{"formula": "La2Pt3GaGe4", "sg": "No. 115", "xc": "r²SCAN", "volume per atom [A^3/atom]": 20}
{"formula": "NaNp5S8", "sg": "I-4", "xc": "r²SCAN", "EFG tensor eigenvalue Vzz for Na [×10²¹ V/m²]": 0.52, "EFG asymmetry parameter η at the Na site": 0.12, "absolute value of eQV_zz/h at the sodium nucleus [MHz]": 1.30, "Na NQR frequency ν_NQR (highest line) [MHz]": 0.651}
{"formula": "Ba2MgGa4Sn3", "sg": "No. 115", "xc": "r²SCAN", "formation energy from the elements [eV per atom]": -0.4}
{"formula": "TlRuBrCl6", "sg": "No. 1", "xc": "r2SCAN+rVV10", "Tl 6s orbital occupancy per atom": 2.0, "centre of gravity of the occupied Tl 6s states with respect to the top of the valence band [eV]": -3.64, "Tl 6p orbital occupancy per atom": 0.7, "Ru 4d orbital occupancy per atom": 6.3, "centre of gravity of the occupied Ru 4d states with respect to the top of the valence band [eV]": -3.40, "Br 4p orbital occupancy per atom": 4.8}
{"formula": "Nb2P", "sg": "No. 62", "xc": "r²SCAN", "mean Bader atomic volume of niobium [Å^3]": 15.0, "mean Bader atomic volume of phosphorus [Å^3]": 17.6}
{"formula": "Sr3CaZn4", "sg": "No. 123", "xc": "r²SCAN", "interband imaginary permittivity ε″ at 0.5 eV": 69, "interband imaginary permittivity ε″ at 0.75 eV": 39, "interband imaginary permittivity ε″ at 1 eV": 15, "interband imaginary permittivity ε″ at 1.25 eV": 8.8, "interband imaginary permittivity ε″ at 1.5 eV": 7.4, "interband imaginary permittivity ε″ at 2 eV": 11}
{"formula": "Mn4SiAsP2", "sg": "No. 25", "xc": "r²SCAN", "bulk modulus [GPa]": 86}
{"formula": "In7IrVO8", "sg": "No. 216", "xc": "r²SCAN", "energy above the convex hull [meV per atom]": 0.0, "atomization energy per atom [eV per atom]": 4.66, "crystal density [g/cm³]": 7.38, "spin-orbit-corrected formation energy per atom [eV per atom]": -1.634}